- amorphous InGaZnO4 cooled from the melt at 270 K/ps, O atom (bonded to 4 Zn; 3.42 Å from the defect) at an O vacancy (charge 0; the missing O was bonded to 1 In, 1 Ga and 2 Zn; nearest metals Ga at 1.5 Å, Zn at 1.8 Å, In at 2.3 Å, Zn at 2.6 Å and Ga at 3.4 Å): r²SCAN (remark: not checked against measurements; a learned potential made the glass; the structure isn't a minimum in HSE06; includes a lasting rearrangement of the glass; with the core hole its sign may differ) initial-state O 1s binding-energy shift (relative to its element's mean in the defect-free film) -0.33 eV, initial-state O 1s binding-energy shift (relative to the same atom without the defect) -0.05 eV